Simulation summary

At the HSE06 level, Zr2OsCo [R-3m] (+1.5% biaxial strain in the (110) plane) (remark: not the ground state) shows a volume of 18 Å³/atom.

According to r²SCAN, Nb2WIrO8 [Imm2] has a density of 8.331 g/cm³, a mean distance to the nearest neighbour of 1.996 Å, a lattice constant a of 6.868 Å, a lattice constant b of 6.920 Å, a lattice constant c of 5.786 Å and a mean distance from the W site to its 6 nearest neighbours of 2.006 Å.

At the r²SCAN level, Ti2Co7 [Fmmm] (remark: doubtful) shows a longitudinal speed of sound in a polycrystal of 6.005 km/s, a transverse speed of sound in a polycrystal of 3.155 km/s and an elastic Debye temperature of 459.1 K.

At the r²SCAN level, Mn2Ag3 [I4/mmm] (remark: not the ground state) shows a computed band gap of 0.0 eV.

At the r²SCAN level, BaLuCuFeO5 [P4mm] (+0.75% uniaxial deformation along [110]) (remark: not the ground state) shows a density of states within about 0.2 eV of the Fermi level of 0.112 states/eV per atom, a spin polarisation near the Fermi level of 32.17 %, a largest spin moment on one atom of 3.989 μB, an energy relative to the unstrained cell of 0.548 meV/atom and a uniaxial stress, positive in tension of 2.132 GPa.

At the PBEsol level, Rb2MnI4 [I4/mmm] (remark: not the ground state) shows a net moment of 0.7 μB/atom.

At the r²SCAN+D3(BJ) level, P4Se2S3 [C2/c] shows a volume of 24 Å³/atom.

According to SevenNet-0 (machine-learned potential), TlBiSTe [R3m] has a volume of 32 Å³/atom.

According to HSE06, Pt2AgCu3 [P4/mmm] (remark: without LO-TO splitting) has a top optical phonon of 222 cm-1.

According to PBEsol+DMFT, Ru2ZnGa [I4/mmm] (on the lattice of Fe2ZnGa) has a computed band gap of 0.0 eV.

At the r²SCAN level, W3MoCu2Co10 [P4/mmm] (external pressure of 7.5 GPa) (remark: doubtful: a reported test of magnetic order or of stability may not show what is said of it) shows a largest spin moment on one atom of 1.609 μB.

According to optPBE-vdW, GaAl2Bi3 [P3m1] has a volume of 34 Å³/atom.